DFT results

When migration of the oxygen vacancy in α-PbO (ion charge: -2, path: the easiest that leads in all three directions) is calculated with r2SCAN+rVV10 on a learned potential's paths, the E_m (3D) is 1.72 eV.